Simulation summary

AgZn₂InS₄ (space group I-42m, No. 121) | HSE06 | conduction-band effective mass: 0.18 m0